DFT results

| Crystal | Space group | System | Method | Result |
|---|---|---|---|---|
| trigonal CrTaTi4B4 | P3m1, No. 156 | fixed Ti4TaCrC4 cell | HISS | average DOS within approximately ±0.2 eV of the Fermi level 0.220 states/eV per atom; electron spin polarization in an energy window around EF 1.42 %; largest atomic spin magnetic moment 2.942 μB |
| tetragonal Pb4CaS5 | I4/m, No. 87 | - | HSE06 | calculated min. direct gap 1.709 eV; optical transition energy (median) 4.226 eV |
| tetragonal TaBa2O4 | I4/mmm, No. 139 | uniaxial strain ε = -1.6% along [001] | HSE12s | calculated bandgap 0.0 eV |
| Mg3Sn4GeO8 | Pm | at 6 GPa | r2SCAN+rVV10 | cell volume per atom 14 Å³ per atom |
| rhombohedral ZnLuPTe | R-3m, No. 166 | - | rev-vdW-DF2 | formation energy from the elements -0.8 eV atom⁻¹ |
| tetragonal In3AgP2Te2 | P-4m2, No. 115 | - | HSE06 | calculated min. direct gap 0.814 eV |
| rhombohedral Mg2Pb3S5 | R3m, No. 160 | - | HSE06 | calculated bandgap 2.1 eV |
| rhombohedral CdMg4Se2Te3 | R3m, No. 160 | - | PBEsol | calculated min. direct gap 1.230 eV |